r²SCAN run on Li6MoN4 (space group P42/nmc) finished: elastic modulus c11 = 194 GPa, elastic modulus c12 = 51.5 GPa, elastic modulus c13 = 36.6 GPa, elastic modulus c33 = 168 GPa, elastic modulus c44 = 69.5 GPa, elastic modulus c66 = 81.2 GPa
r²SCAN run on La8Cu7O19 (space group C2/c) finished: elastic modulus c11 = 220 GPa, elastic modulus c12 = 106 GPa, elastic modulus c13 = 94.1 GPa, elastic modulus c22 = 269 GPa, elastic modulus c23 = 94.5 GPa, elastic modulus c33 = 244 GPa
r²SCAN+U run on KTi2F7 (space group P2/m) finished: elastic modulus c11 = 138 GPa, elastic modulus c12 = 34.0 GPa, elastic modulus c13 = 72.6 GPa, elastic modulus c22 = 240 GPa, elastic modulus c23 = 21.9 GPa, elastic modulus c33 = 156 GPa
r²SCAN run on MgZnPdO4 (space group Imma) finished: elastic modulus c11 = 235 GPa, elastic modulus c12 = 91.4 GPa, elastic modulus c13 = 122 GPa, elastic modulus c22 = 317 GPa, elastic modulus c23 = 132 GPa, elastic modulus c33 = 217 GPa
r²SCAN run on Ti6NS2 (space group C2/m) finished: elastic modulus c46 = 2.3 GPa
r²SCAN run on RhCuZnGa (space group Pmmm) finished: elastic modulus c11 = 181 GPa, elastic modulus c12 = 173 GPa, elastic modulus c13 = 158 GPa, elastic modulus c22 = 235 GPa, elastic modulus c23 = 104 GPa, elastic modulus c33 = 227 GPa
r²SCAN run on Ca2IrZnC (space group P4/mmm) finished: elastic modulus c11 = 142 GPa, elastic modulus c12 = 10.6 GPa, elastic modulus c13 = 26.4 GPa, elastic modulus c33 = 413 GPa, elastic modulus c44 = 28.9 GPa, elastic modulus c66 = 19.7 GPa
r²SCAN+rVV10 run on C8H5N5 (space group P-1) finished: elastic modulus c11 = 18.1 GPa, elastic modulus c12 = 11.8 GPa, elastic modulus c13 = 9.3 GPa, elastic modulus c22 = 24.1 GPa, elastic modulus c23 = 7.7 GPa, elastic modulus c33 = 21.5 GPa